First-principles data

Crystal  Symmetry  Theory  Density of states within about 0.4 eV of the Fermi level [states/eV per atom]
HfPdZn4  P6/mmm  r2SCAN+SOC  0.314